Computed values

formula, symmetry, case, functional, remark, result
sapphire (Al2O3), -, "Tc_Al center, defect charge +1, electron spin 3/2, point symmetry ~C3", PBEsol on HSE06 geometries, -, net spin magnetization summed over all Al sites 0.07 electrons; net spin magnetization summed over all O sites 0.71 electrons; net spin magnetization summed over all Tc sites 2.22 electrons
HfZrO4, Pc, "Al on Zr's site next to a vacancy of O, polar orthorhombic phase, Hf and Zr in alternate (001) planes, charge 0, spin 1/2, on the O site with 2 Hf and 2 Zr at a mean 2.19 Å, about C1 symmetry", HSE, -, net spin magnetization summed over all Al sites 0.00 electrons; net spin magnetization summed over all Hf sites 0.32 electrons; net spin magnetization summed over all O sites 0.31 electrons; net spin magnetization summed over all Zr sites 0.37 electrons
diamond (C), -, "v_C–Al_C complex, Q = 0, S = 1/2, point group ~Cs", DD-PBE0 on HSE06 geometries, -, net spin magnetization summed over all Al sites 0.02 electrons; net spin magnetization summed over all C sites 0.98 electrons
wurtzite AlN, -, "v_N–Zn_Al complex, Q = -1, S = 1/2, point group ~Cs", HSE, -, net spin magnetization summed over all Al sites 0.63 electrons; net spin magnetization summed over all N sites 0.28 electrons; net spin magnetization summed over all Zn sites 0.08 electrons
sinoite (Si2N2O), -, "P_Si–Al_Si complex, defect charge +1, electron spin 1/2, point symmetry ~C1", r²SCAN on HSE06 geometries, -, net spin magnetization summed over all Al sites -0.01 electrons; net spin magnetization summed over all N sites 0.94 electrons; net spin magnetization summed over all O sites 0.08 electrons; net spin magnetization summed over all P sites 0.00 electrons; net spin magnetization summed over all Si sites -0.01 electrons
bixbyite In2O3, Ia-3, "Al on In's site next to N on O's site, charge 0, spin 1/2, on the In site with 6 O at a mean 2.18 Å, about C1 symmetry", DD-PBE0 on HSE06 geometries, -, net spin magnetization summed over all Al sites -0.01 electrons; net spin magnetization summed over all In sites 0.01 electrons; net spin magnetization summed over all N sites 0.82 electrons; net spin magnetization summed over all O sites 0.18 electrons
baddeleyite (ZrO2), -, "H_i–Al_Zr complex, defect charge +1, electron spin 1/2, point symmetry ~C1", PBEsol on HSE06 geometries, "a lower, rearranged state exists", net spin magnetization summed over all Al sites 0.00 electrons; net spin magnetization summed over all H sites 0.00 electrons; net spin magnetization summed over all O sites 1.02 electrons; net spin magnetization summed over all Zr sites -0.02 electrons
m-HfO2, -, "W_Hf–Al_Hf complex, defect charge 0, electron spin 1/2, point symmetry ~C1", PBEsol on HSE06 geometries, -, net spin magnetization summed over all Al sites 0.00 electrons; net spin magnetization summed over all Hf sites 0.07 electrons; net spin magnetization summed over all O sites 0.26 electrons; net spin magnetization summed over all W sites 0.67 electrons
4H-SiC, -, "F_C–Al_Si complex, 4H polytype, Si(h) and C(k) sites, q = +1, S = 1/2, symmetry ~Cs", DD-PBE0 on HSE06 geometries, this charge is never the stable one, net spin magnetization summed over all Al sites 0.02 electrons; net spin magnetization summed over all C sites 0.21 electrons; net spin magnetization summed over all F sites 0.12 electrons; net spin magnetization summed over all Si sites 0.65 electrons
rutile SnO2, -, "N_O–Al_Sn complex, -1 charge state, S = 1/2, near-C2v symmetry", HSE, -, net spin magnetization summed over all Al sites -0.01 electrons; net spin magnetization summed over all N sites 0.94 electrons; net spin magnetization summed over all O sites 0.08 electrons; net spin magnetization summed over all Sn sites -0.01 electrons
alpha-quartz SiO2, -, "S_O–Al_Si complex, defect charge +2, electron spin 1/2, point symmetry ~C1", HSE, -, net spin magnetization summed over all Al sites 0.00 electrons; net spin magnetization summed over all O sites 0.27 electrons; net spin magnetization summed over all S sites 0.73 electrons; net spin magnetization summed over all Si sites 0.00 electrons